Simulation summary

monoclinic SnTiZr2Te8 [P2/m, monoclinic], +1% uniaxial strain along [100] by PBE+D3(BJ) -> longest distance from Te to its first shell of neighbours 3.044 Å, mean transverse strain -0.189 %
trigonal HfSiC2 [P3m1, trigonal], -1% uniaxial strain along [0001] by PBE -> hole mass (harmonic mean over directions) 1.196 m_e
Lu2Sn2O7 [C2/m] by PBEsol -> bulk modulus 117 GPa
hexagonal AlGa2Sb3 [P63mc, hexagonal] by PBE+D4 -> computed band gap 0.2 eV
vacancy-ordered double perovskite TiCs2Cl6, +0.75% shear strain between [110] and [001] by PBE -> energy relative to the unstrained cell 0.025 meV/atom, shear stress 0.039 GPa
calcite (CaCO3), +1.5% shear strain between [1-100] and [0001] by r²SCAN (remark: doubtful) -> hole mass (harmonic mean over directions) 2.639 m_e
tetragonal RbCs2I3 [I4/mmm, tetragonal] by PBE -> energy of formation -1.7 eV/atom
Cs2BaSnBr2Cl4 [I4/mmm] by rev-vdW-DF2 (remark: without LO-TO splitting) -> top optical phonon 246 cm-1
rhombohedral AlBiO3 [R3m, rhombohedral], +2.4% biaxial strain in the (0001) plane by r²SCAN -> volume 12 Å³/atom
ZrTi4N5 [R-3m], -0.8% biaxial strain in the (10-10) plane by PBE -> density of states within about 0.2 eV of the Fermi level 0.417 states/eV per atom, energy relative to the unstrained cell 2.302 meV/atom, mean in-plane stress, positive in tension -4.466 GPa
tetragonal ZrHfSr2O6 [P4/mmm, tetragonal] by PBE -> volume 14 Å³/atom
ScInGa2O6 [R3], on the lattice of ScAl2InO6 by r²SCAN -> mean distance to the nearest neighbour 1.926 Å, mean distance from the Ga site to its 6 nearest neighbours 1.955 Å
SnMoS3Se [P3m1] by LAK (remark: doubtful: it includes the strain energy of another functional's geometry) -> energy of formation -0.4 eV/atom
InGa5N6 [Cm], +3% uniaxial strain along [100] by MACE-MPA-0 (machine-learned potential) -> energy relative to the unstrained cell 7.732 meV/atom, uniaxial stress, positive in tension 6.692 GPa
Al3PAs2 [Imm2], -2% uniaxial strain along [010] by PBEsol -> lowest optical phonon at the zone centre (negative if imaginary) 90.23 cm⁻¹, mean electronic relative permittivity 9.078, long-wavelength refractive index (mean over directions) 3.013
Rb2VOF5 [Cmcm] by r²SCAN -> net moment 0.0 μB/atom
tetragonal CoMnEuAs2 [I-4m2, tetragonal], -1.2% uniaxial strain along [110] by PBEsol -> mean transverse strain 0.501 %
monoclinic Sn2Cu3Ni3 [Pm, monoclinic], +1.5% biaxial strain in the (001) plane by LDA -> density of states within about 0.2 eV of the Fermi level 0.498 states/eV per atom, energy relative to the unstrained cell 4.157 meV/atom, mean in-plane stress, positive in tension 3.395 GPa
tetragonal AgAs2 [I4/mmm, tetragonal] by PBEsol (remark: doubtful: it includes the strain energy of another functional's geometry) -> energy relative to the Pnnm structure 57.79 meV/atom
hexagonal InBN2 [P-6m2, hexagonal] by PET-OMAD-S (machine-learned potential) -> energy of formation 0.9 eV/atom
hexagonal PbSi4C7 [P-6, hexagonal] by HSE06@PBE -> computed smallest direct gap 0.743 eV
SnZrSe4, 2D form by WC -> energy of formation -0.8 eV/atom
hexagonal CdTe by PBEsol -> lowest optical phonon at the zone centre (negative if imaginary) 26.94 cm⁻¹
HfZr3S2Se6 [Pm], +1.5% uniaxial strain along [010] by PBE+D3(BJ) -> longest distance from Hf to its first shell of neighbours 2.694 Å, mean transverse strain -0.266 %
rock-salt RbCl [Fm-3m], on the lattice of KCl by r²SCAN -> computed band gap 6.1 eV; vs observed: unstrained RbCl (NaCl structure, Fm-3m): band gap 8.5 eV
tetragonal SnMgO2 [I4mm, tetragonal] by LAK (remark: doubtful: it includes the strain energy of another functional's geometry) -> energy of formation -2.1 eV/atom
hexagonal BiTeF [P63mc, hexagonal] by PBEsol+D3(BJ) -> mean electron mass 0.25 m_e
orthorhombic MoWO6 [Imma, orthorhombic], at 1.5 GPa by PET-OMAD-S (machine-learned potential) -> volume 14 Å³/atom
orthorhombic Hf2AlKO6 [Amm2, orthorhombic] by MACE-MPA-0 (machine-learned potential) -> lowest optical phonon at the zone centre (negative if imaginary) 63.77 cm⁻¹
Hf4CN3 [C2/m], started as C2/m (form 1) by PBE -> energy of formation -1.7 eV/atom
tetragonal PbGeSi14 [P-42m, tetragonal] by PBE -> density 3.229 g/cm³, mean distance to the nearest neighbour 2.397 Å, lattice constant a 5.573 Å, lattice constant c 11.15 Å, mean distance from the Pb site to its 4 nearest neighbours 2.599 Å
tetragonal W5Si3, +1% uniaxial strain along [001] by PBEsol -> density of states within about 0.4 eV of the Fermi level 0.568 states/eV per atom, energy relative to the unstrained cell 1.462 meV/atom, uniaxial stress, positive in tension 3.265 GPa